We ran B3LYP-D4/C-PCM on the intermediate in the aqueous cleavage of the Si-O bond of SiF-O at a bridgehead of the cage Si(OSiH2O)3SiH (a cluster model of SiO2) by HF2⁻ (3 further explicit waters, etchant at 1 mol/L, associative path; at this point: adduct) and found that its Si-O distance (bond to the leaving group) is 1.762 Å. When the second intermediate in the cleavage of the Si–O bond of the SiO2 cluster model SiF3-OSi(OH)3 by HF2⁻ in aqueous solution (4 further explicit waters, etchant at 1 mol/L, associative path; at this point: adduct) is calculated with B3LYP-D4/C-PCM, the Si-O distance (bond to the leaving group) is 1.739 Å. When the fourth transition state in the aqueous cleavage of the Si-O bond of SiF3-OSiH3 (a cluster model of SiO2) by HF2⁻ (6 further explicit waters, etchant at 1 mol/L, associative path; at this point: Si-O breaks) is calculated with B3LYP-D4/C-PCM, the Si-O distance (bond to the leaving group) is 3.271 Å and the magnitude of the imaginary frequency is 31 cm-1. When the intermediate of the aqueous Si(GeH3)3-OH + HF2⁻ reaction (Si–O cleavage, SiGe cluster model) (3 further explicit waters, etchant at 1 mol/L, associative path; at this point: adduct) is calculated with B3LYP-D4/C-PCM, the Si-O distance (bond to the leaving group) is 1.889 Å, the Si-F distance (new bond) is 1.807 Å and the angle between the new bond and the bond to the leaving group is 177 degrees.